formula	space group	case	method	remark	result
non-crystalline In-Zn oxide of metal composition In:Zn = 2:1	-	O atom (of a hydroxyl; neighbours In at 2.18 Å (which has 5 O), In at 2.30 Å (6 O), In at 2.63 Å (6 O); H at 0.978 Å; 0.98 Å from the defect) at interstitial H (charge +1; as a hydroxyl; nearest metals Zn at 2.7 Å, In at 2.7 Å, In at 2.9 Å, Zn at 3.0 Å and In at 3.2 Å), 1 eV broadening, energy scale calibrated to ZnO's measured peak	LAK with a full core hole on r2SCAN geometries	not checked against measurements; a learned potential made the glass	O K-edge XAS peak cross-section (1st of 2 peaks) 1.34 Mb; σ_peak (O K-edge, 2nd of 2 peaks) 0.95 Mb
Re_6 adsorbed on a 2D h-BN monolayer	-	unreacted with the surface	r2SCAN+rVV10	this method missed its lab check; the flat form isn't level	ΔE(upright or heaped − flat-lying) -4.13 eV
Sn-doped AlN (P63mc, 6.25% of Al sites substituted, 3.0×10²¹ cm⁻³)	-	periodic array of neutral dopants, at the undoped r2SCAN lattice, no spin-orbit coupling	LAK on r2SCAN geometries	not checked against measurements	theoretical mean energy of the minority-spin Sn s level in the gap (above the valence band edge) 5.29 eV; theoretical bottom of the minority-spin Sn s level in the gap (above the valence band edge) 5.09 eV; theoretical top of the minority-spin Sn s level in the gap (above the valence band edge) 5.53 eV; filling of the minority-spin Sn s level in the gap 0.0 %; share on Sn of the minority-spin Sn s level in the gap 32 %
aqueous Si–Si bond cleavage in Si(SiH3)2F-SiH3 (a cluster model of silicon) by H2O with the assistance of NH3	-	3 further explicit waters, etchant at 1 mol/L, associative path	r2SCAN-D4/SMD//B3LYP-D4	this method missed its lab check	free energy of activation ΔG_act (25 °C, max. rise from reactants or any prior minimum) 48.1 kJ mol⁻¹; log10 of the per-bond transition state theory rate in s⁻¹ at 25 °C in 1 M etchant 4.4
HfO2/SiO2 on strained Si0.75Ge0.25(001) lattice-matched in plane to Si	-	Si vacancy with added 3 H (charge 0; spin moment 1 μB; 2.9 Å into the Si0.75Ge0.25 from the Si0.75Ge0.25/SiO2 interface at the channel's upper face; nearest its centre are H at 1.0 Å, H at 1.2 Å and H at 1.2 Å) in a stack	PBEsol on HSE06 geometries	atoms' shifts narrowly missed their lab check; one small model of the interface; the alloy is an ordered stand-in	defect-induced initial-state ΔEB(Ge 2p) for one atom at a distance of 3.9 Å from the defect center -0.03 eV; defect-induced initial-state ΔEB(Si 2p) for one atom at a distance of 3.9 Å from the defect center 0.04 eV; defect-induced Si 2p BE shift without final-state effects (mean of 2 atoms 4.0 Å from the defect center) -0.06 eV; defect-induced initial-state ΔEB(Ge 2p) for one atom at a distance of 4.1 Å from the defect center -0.02 eV; defect-induced Si 2p BE shift without final-state effects (mean of 3 atoms 4.1 Å from the defect center) -0.07 eV; defect-induced initial-state ΔEB(Si 2p) for one atom at a distance of 4.3 Å from the defect center -0.12 eV
bare, unpassivated (001) surface of the monoclinic polymorph of HfO2	-	Cl atom (bonded to 2 Hf of the surface) of reacted TaCl5 (split into Cl4Ta (on Hf and O) and Cl (on Hf)), coverage 0.95 per nm²	HSE06 ΔSCF on r2SCAN+rVV10 geometries	its lab check passed, but had no case like this; the surface is metastable, as it has a lower form; other products may be lower	Cl 2p3/2 core ionization energy (relative to the vacuum level of the surface with no adsorbate, calibrated using one experimental peak) 204.36 eV
gallium arsenide (GaAs)	-	(O_As + Se_As) complex, charge +1, spin 1/2, about Cs symmetry, nucleus: As with 4 Ga at 2.45 to 2.46 Å, 6.22 Å from the atom with the most spin, mean of 2 alike	DD-PBE0 on HSE06 geometries	this charge is never the stable one; the isotropic part lacks core polarization	Fermi contact hyperfine constant of ⁷⁵As 44.0 MHz; axial hyperfine interaction parameter b for ⁷⁵As (where A∥ = a + 2b) 6.37 MHz
diffusion of H toward the bulk at the Si/Ti-terminated TiSi(210) surface	-	axes b < c < a, 1.0 H atoms/nm², from its most stable site up to 2.15 Å deep to that 2.15 to 4.3 Å deep, no tunneling	r2SCAN+rVV10 + harmonic transition-state theory on rescaled rev-vdW-DF2 geometries and vibrations	not checked against measurements	log₁₀(k/s⁻¹) at 200 °C 3.2; log₁₀(k/s⁻¹) at 300 °C 5.0; log₁₀(k/s⁻¹) at 400 °C 6.2
C-type Sc2O3	-	(Mg_Sc + V_Sc) complex, in the lowest form on its migration path	PBEsol	the pair may not be bound; a rival form or path lies close; not checked against measurements	relaxation volume of the defect with charge -4, electron chemical potential at the VBM 11.4 Å3; relaxation volume at charge -4, Fermi level at the bottom of the conduction band 7.5 Å3
HiPr-amd adsorbed on Al-terminated NiAl(100)	-	HiPr-amd: N,N'-diisopropylacetamidine	optB88-vdW//rev-vdW-DF2	the same calculation in rev-vdW-DF2 missed its lab check	chemisorption or physisorption energy (negative if bound) -2.90 eV; formation energy relative to CH4(g), NH3(g) and H2(g) 3.73 eV
surface obtained by adding 3.6 O atoms per nm² to bare Al(111)	-	recoil ejection of AlO from the surface, kick along the outward normal to the group AlO as a whole with ligands that it shared with its neighbours, which has 6 Al-Al, 1 Al-O and 2 O-Al bonds to the surface and whose Al lies 0.61 Å below the highest atom, 0.83 nm² cell at 0 K	r²SCAN	-	mean length of the Al-Al bonds anchoring it to the surface, before the kick 2.84 angstrom; Al–O distance (bond to the surface, before recoil) 1.82 angstrom; mean O–Al anchoring bond length, pre-kick 1.83 angstrom; length of the group's internal Al-O bond before the kick 1.82 angstrom; pre-recoil total Bader charge of the fragment -0.39 e; initial Bader charge of the Al recoil atom 1.35 e
Mo(acac)3 on Mo(110) with 24.0 preadsorbed B atoms per nm²	-	1.75 nm² cell, acac: acetylacetonate	optB88-vdW//rev-vdW-DF2	the same calculation in rev-vdW-DF2 missed its lab check on clean surfaces; the search may have missed a lower arrangement of the layer	chemisorption or physisorption energy (negative if bound) -2.31 eV
Si(110), with one F on each top Si atom	-	etch step (*Si)(*SiF)SiF2 + F(g) → (*SiF)SiF3 + *Si• (F• breaking the Si-Si back bond; once the site has reacted with 1 F2), 1.25 nm² cell	rev-vdW-DF2//r2SCAN+rVV10	not checked against measurements	product energy minus the sum of the isolated reactant energies -4.27 eV; product energy relative to the separated reactants at the best site found -4.78 eV
a 6-atom Zn cluster on bare β-Si3N4(0001)	-	lowest form found, unreacted with the surface	r2SCAN+rVV10	this method missed its lab check; the intact adatom is only metastable; the surface is metastable, as it has a lower form; the flat form isn't level	cluster binding energy per atom vs. separated adatoms on the surface (positive = bound) 0.14 eV; detachment energy of one atom to an isolated adatom -0.02 eV
non-crystalline In-Ga oxide of metal composition In:Ga = 2:1	-	O atom (bonded to 3 In and 1 Ga at 1.90 to 2.32 Å), defect-free, quenched sample 3	HSE06 on r2SCAN geometries	such values missed their lab check; a learned potential made the glass; the sign means little, as η is near 1	¹⁷O C_Q -1.95 MHz
non-crystalline In-Zn oxide of metal composition In:Zn = 1:3	-	O atom (neighbours Zn at 1.87 Å (which has 4 O), Zn at 1.88 Å (4 O), Zn at 1.93 Å (4 O); 2.94 Å from the defect) at an O vacancy (charge 0; the missing O was bonded to 2 In and 1 Zn; nearest metals In at 2.0 Å, In at 2.1 Å, Zn at 2.6 Å, Zn at 2.8 Å and Zn at 3.4 Å), 1 eV broadening, energy scale calibrated to ZnO's measured peak	LAK with a full core hole on r2SCAN geometries	such values missed their lab check; a learned potential made the glass; it may ionize in a larger cell	leading-edge position of the O K-edge XAS at σ_abs = 0.25 Mb 531.38 eV; O K-edge absorption centroid position in the 528–548 eV window 538.96 eV; O K-edge XAS peak position (1st of 3 peaks) 534.0 eV; absorption peak position E_peak at the O K edge (peak 2 of 3) 542.3 eV; energy position of peak 3 of 3 in the O K-edge absorption spectrum 546.6 eV
antipolar orthorhombic ZrO2 (Pbca) with 6.25% of the cations replaced by Y and 3.12% of the anions by H	-	stress-free, one quasi-random Zr30Y2O62H2 cell	HSE06 on r2SCAN+rVV10 geometries	not checked against measurements	theoretical band gap (counting any defect levels) 5.35 eV
amorphous Ga-Zn oxide (Ga:Zn = 2:1)	-	Zn atom (neighbours O at 1.91, 1.97, 2.01 and 2.12 Å; nearest metal Ga at 3.08 Å), defect-free, quenched sample 5	r²SCAN	not checked against measurements; a learned potential made the glass	Zn 1s binding energy shift without final-state effects, relative to the Zn average in the defect-free film -0.22 eV
OH-terminated α-cristobalite SiO2(101) with 4.9 OH nm⁻² as single silanols	-	reaction O-SiH2(NMe2)* + NH3 → O-SiH2(NH2)* + HNMe2 (co-reactant's ligand exchange; following O-H* + SiH2(NMe2)2 → O-SiH2(NMe2)* + HNMe2; the grafted Si is bonded to one O of the surface), 1.63 nm² cell	transition-state theory on RPBE//r2SCAN+rVV10	r2SCAN+rVV10 missed its lab check on barriers; a higher saddle may lie on the way	log_10 r for barrier crossing from the gas phase (r in s⁻¹ per unoccupied site, p = 1 Torr, T = 100 °C) -9.9; log_10 r for barrier crossing from the gas phase (r in s⁻¹ per unoccupied site, p = 1 Torr, T = 200 °C) -7.8; log_10 r for barrier crossing from the gas phase (r in s⁻¹ per unoccupied site, p = 1 Torr, T = 300 °C) -6.4; log_10 r for barrier crossing from the gas phase (r in s⁻¹ per unoccupied site, p = 1 Torr, T = 400 °C) -5.4; log10 k for the surface reaction of the adsorbed reactant (k in s⁻¹, 100 °C) -3.3; log10 k for the surface reaction of the adsorbed reactant (k in s⁻¹, 200 °C) -0.4
Cu	Fm-3m, No. 225	random distribution of Zn on the Cu sublattice, 5.8 per 100 lattice sites, atoms at rest, averaged over directions	LDA + Kubo-Greenwood on PBEsol geometries	-	ρ_res 1.2 μΩ·cm; residual resistivity per unit defect concentration 0.21 μΩ cm per % of sites
NH2O⁻-induced Si–H bond rupture in Si(SiH3)F2-H (a molecular model of silicon) in aqueous media	-	3 further explicit waters, etchant at 1 mol/L, an alternative to the lowest path found, associative path	PBE0-D3(BJ)/SMD//B3LYP-D4	this method missed its lab check; rough, as a constrained structure stands in for a saddle	free energy of activation ΔG_act (25 °C, max. rise from reactants or any prior minimum) 52.2 kJ mol⁻¹
C54-TiSi2(111) surface step SiCl4(a) → SiCl3(a) + Cl(a) (Si-terminated, 3.7 CH3CH(CH3)O/nm² preadsorbed)	-	1.36 nm² cell	RPBE//rev-vdW-DF2	the surface itself rearranges; the barrier may be too low, as DFT didn't follow the whole path; the reactant is unbound in this method, so this means little	activation energy from the adsorbed reactant 1.09 eV
2H-MoTe2 (space group P63/mmc) with Nb replacing 2% of the Mo atoms (2.6×10²⁰ cm⁻³)	-	bulk layered crystal, periodic array of neutral dopants, at the undoped r2SCAN+rVV10 lattice, no spin-orbit coupling	LAK on r2SCAN+rVV10 geometries	not checked against measurements; the sampled k-points may miss some valleys	Fermi energy below the valence band edge for jellium doping of the pure host to the same hole density 0.081 eV
Ge(100)-(2×1):H with one H per dimer atom	-	etch step (*Ge)2(*GeH)Ge• + HCl(g) → (*Ge)2(*GeH)GeCl + H(g) (the dangling bond taking Cl from HCl), 1.28 nm² cell	HSE06-D3(BJ)//r2SCAN+rVV10	not checked against measurements	adsorption energy ΔE_ads of the unreacted species (more negative = more strongly bound) -0.27 eV; reaction energy from separated reactants to separated products 0.72 eV; energy of reaction from infinitely separated reactants to surface-bound products prior to desorption 0.74 eV; energy required to desorb the volatile reaction product -0.02 eV